Simulation summary

Compound, Space group, Method, Mean atomic volume [Å^3/atom]
TaCrF₇, #15, r2SCAN+U, 17